1. α-quartz SiO2(0001), 9.7 geminal silanols/nm², after 3.5 OH/nm² were exchanged for Cl, removal of one surface atom as SiCl4(g), surface unit cell of 1.44 nm²: HSE06//r2SCAN+rVV10 (remark: not checked against measurements; an upper bound) removal energy (at the easiest site found, with any ligands taken from the surface) 7.07 eV
2. Si(111), with one H on each top Si atom, after replacing 7.8 H per nm² by I, removal of one surface atom as SiI4(g), 1.15 nm² cell: RPBE//r2SCAN+rVV10 (remark: not checked against measurements; an upper bound) removal energy (at the easiest site found, with any ligands taken from the surface) 2.55 eV
3. AlN(10-10), with one NH2 on each top Al and one H on each top N, after adsorbing 1.1 HF per nm², removal of one surface atom as NH3(g), surface unit cell of 0.93 nm²: RPBE//r2SCAN+rVV10 (remark: not checked against measurements; an upper bound) removal energy (at the easiest site found, with any ligands taken from the surface) 0.00 eV
4. Si0.5Ge0.5(100)-(2×1), with one Cl on each dimer atom, after replacing 3.3 Cl per nm² by F, removal of one surface atom as SiF(g), surface unit cell of 1.23 nm²: HSE06//r2SCAN+rVV10 (remark: not checked against measurements; an upper bound; one random arrangement of the alloy) removal energy (at the easiest site found, with any ligands taken from the surface) 5.22 eV
5. copper (100) surface, bare before adsorption, with 7.9 × 10¹⁴ Cl atoms/cm² adsorbed, removal of one surface atom as CuCl(g), surface unit cell of 1.01 nm²: r2SCAN+rVV10 (remark: not checked against measurements; an upper bound) removal energy (at the easiest site found, with any ligands taken from the surface) 4.17 eV
6. otherwise bare Y2O3(111) slab in the bixbyite structure carrying 4.6 adsorbed HCl per nm², removal of one surface atom as YCl3(g), surface unit cell of 1.94 nm²: HSE06//r2SCAN+rVV10 (remark: not checked against measurements; a rebuilt layer, which a real surface needn't reach; an upper bound) removal energy (at the easiest site found, with any ligands taken from the surface) 5.42 eV
7. aluminum (110) surface, bare before adsorption, with 8.9 × 10¹⁴ I atoms/cm² adsorbed, removal of one surface atom as AlI3(g), surface unit cell of 0.90 nm²: r2SCAN+rVV10 (remark: not checked against measurements; a rebuilt layer, which a real surface needn't reach; an upper bound) removal energy (at the easiest site found, with any ligands taken from the surface) 1.21 eV
8. originally pristine wurtzite-type ZnO(10-10) surface carrying 4.5 H adatoms per nm², removal of one surface atom as H2O(g), surface unit cell of 1.34 nm²: r2SCAN+rVV10 (remark: not checked against measurements; an upper bound) removal energy (at the easiest site found, with any ligands taken from the surface) 1.59 eV
9. O adsorbed on clean Ge(100)-p(2×2) with tilted dimers, 18.8 atoms/nm², removal of one surface atom as GeO(g), surface unit cell of 1.28 nm²: HSE06//r2SCAN+rVV10 (remark: not checked against measurements; a rebuilt layer, which a real surface needn't reach; an upper bound) removal energy (at the easiest site found, with any ligands taken from the surface) 3.47 eV
10. GaN(0001), with OH on three in four of the top Ga atoms and H2O on the rest, after replacing 2.9 OH per nm² by F, removal of one surface atom as GaF3(g), 1.05 nm² cell: r2SCAN+rVV10 (remark: not checked against measurements; an upper bound; the polar slab has an unscreened field; the starting surface has a lower form) removal energy (at the easiest site found, with any ligands taken from the surface) 7.60 eV
11. initially bare TiN(100), after replacing 2.8 N per nm² by 3 Cl each, removal of one surface atom as Ti(g), 0.71 nm² cell: rev-vdW-DF2//r2SCAN+rVV10 (remark: not checked against measurements; a rebuilt layer, which a real surface needn't reach; an upper bound) removal energy (at the easiest site found, with any ligands taken from the surface) 7.43 eV
12. initially bare NiAl(110), after adsorbing 4.3 F per nm², removal of one surface atom as Ni(g), 0.92 nm² cell: RPBE//r2SCAN+rVV10 (remark: not checked against measurements; a rebuilt layer, which a real surface needn't reach; an upper bound) removal energy (at the easiest site found, with any ligands taken from the surface) 4.41 eV
13. hydroxylated anatase TiO2(001), with 4.7 terminal OH per nm², after adsorbing 3.1 HF per nm², removal of one surface atom as H2O(g), 1.28 nm² cell: HSE06//r2SCAN+rVV10 (remark: not checked against measurements; an upper bound) removal energy (at the easiest site found, with any ligands taken from the surface) 0.65 eV
14. initially clean bixbyite In2O3(111) with 5.1 O atoms per nm² each replaced by 2 Cl, removal of one surface atom as InCl3(g), surface unit cell of 1.78 nm²: RPBE//r2SCAN+rVV10 (remark: not checked against measurements; a rebuilt layer, which a real surface needn't reach; an upper bound) removal energy (at the easiest site found, with any ligands taken from the surface) -0.17 eV
15. initially bare monoclinic ZrO2 (-111) surface after exchanging 3.0 O nm⁻² for 2 Br apiece, removal of one surface atom as ZrBr4(g), surface unit cell of 1.33 nm²: RPBE//r2SCAN+rVV10 (remark: not checked against measurements; an upper bound) removal energy (at the easiest site found, with any ligands taken from the surface) 1.48 eV
16. (0001) surface of ruthenium with a quarter monolayer of oxygen in a (2×2) array of hcp hollows, following uptake of 11.9 fluorine atoms per square nanometer, removal of one surface atom as RuOF4(g), surface unit cell of 1.01 nm²: rev-vdW-DF2//r2SCAN+rVV10 (remark: not checked against measurements; a rebuilt layer, which a real surface needn't reach; an upper bound) removal energy (at the easiest site found, with any ligands taken from the surface) 2.42 eV
17. H/InP(110) with 5.4 H atoms nm⁻² adsorbed on the originally clean surface, removal of one surface atom as PH3(g), surface unit cell of 1.47 nm²: rev-vdW-DF2//r2SCAN+rVV10 (remark: not checked against measurements; an upper bound) removal energy (at the easiest site found, with any ligands taken from the surface) 1.04 eV
18. initially bare amorphous HfO2, after adsorbing 2.5 HCl per nm², removal of one surface atom as H2O(g), 1.20 nm² cell: RPBE//r2SCAN+rVV10 (remark: not checked against measurements; a rebuilt layer, which a real surface needn't reach; an upper bound; one patch of a glass that a learned potential made) removal energy (at the easiest site found, with any ligands taken from the surface) 0.67 eV
19. initially bare amorphous InGaZnO4, after adsorbing 6.0 HCl per nm², removal of one surface atom as ZnCl2(g), 1.16 nm² cell: rev-vdW-DF2//r2SCAN+rVV10 (remark: not checked against measurements; a rebuilt layer, which a real surface needn't reach; an upper bound; one patch of a glass that a learned potential made) removal energy (at the easiest site found, with any ligands taken from the surface) 1.75 eV
20. hydroxylated rutile SnO2(110), with 4.7 terminal OH and 4.7 bridging OH per nm², after adsorbing 6.2 HCl per nm², removal of one surface atom as SnCl4(g), surface unit cell of 1.29 nm²: rev-vdW-DF2//r2SCAN+rVV10 (remark: not checked against measurements; an upper bound; sensitive to the slab's thickness) removal energy (at the easiest site found, with any ligands taken from the surface) 4.57 eV